Computed values

formula & symmetry & system & theory & remark & result \\
\hline
SrCa$_{7}$Pd$_{2}$ & Fm-3m & compare: mixture & BEEF-vdW & - & formation energy in BEEF-vdW -0.314 eV per atom; spread of the formation energy over BEEF-vdW's ensemble 0.113 eV per atom; spread of the energy above the mixture of its competing phases 23 meV per atom; share of the ensemble in which it lies below the mixture of its competing phases 2 % \\
Bi$_{3}$TeBr$_{7}$ & P3m1 & compare: mixture & BEEF-vdW & relaxed again to a c axis 9% longer than its try's & formation energy in BEEF-vdW -0.704 eV per atom; spread of the formation energy over BEEF-vdW's ensemble 0.056 eV per atom; spread of the energy above the mixture of its competing phases 2 meV per atom; share of the ensemble in which it lies below the mixture of its competing phases 0.0 % \\
ScRh6P4 & P-6 & compare: mixture & BEEF-vdW & - & formation energy in BEEF-vdW -0.840 eV per atom; spread of the formation energy over BEEF-vdW's ensemble 0.142 eV per atom; spread of the energy above the mixture of its competing phases 48 meV per atom; share of the ensemble in which it lies below the mixture of its competing phases 30 % \\
LuPt$_{2}$Al$_{2}$ & I4/mmm & compare: unasked & BEEF-vdW & - & formation energy in BEEF-vdW -1.035 eV per atom; spread of the formation energy over BEEF-vdW's ensemble 0.175 eV per atom \\
ZrCo3B2 & P6/mmm & compare: mixture & BEEF-vdW & - & formation energy in BEEF-vdW -0.513 eV per atom; spread of the formation energy over BEEF-vdW's ensemble 0.076 eV per atom; spread of the energy above the mixture of its competing phases 63 meV per atom; share of the ensemble in which it lies below the mixture of its competing phases 53 % \\
Sc$_{2}$Hf$_{3}$Ti$_{7}$N$_{12}$ & P4/mmm & compare: mixture & BEEF-vdW & - & formation energy in BEEF-vdW -1.652 eV per atom; spread of the formation energy over BEEF-vdW's ensemble 0.233 eV per atom; spread of the energy above the mixture of its competing phases 9 meV per atom; share of the ensemble in which it lies below the mixture of its competing phases 0.0 % \\
Pd$_{2}$AgH$_{2}$ & I4/mmm & compare: mixture & BEEF-vdW & - & formation energy in BEEF-vdW 0.022 eV per atom; spread of the formation energy over BEEF-vdW's ensemble 0.039 eV per atom; spread of the energy above the mixture of its competing phases 39 meV per atom; share of the ensemble in which it lies below the mixture of its competing phases 28 % \\
SrIn3 & P63/mmc & compare: mixture & BEEF-vdW & - & formation energy in BEEF-vdW -0.330 eV per atom; spread of the formation energy over BEEF-vdW's ensemble 0.060 eV per atom; spread of the energy above the mixture of its competing phases 47 meV per atom; share of the ensemble in which it lies below the mixture of its competing phases 65 % \\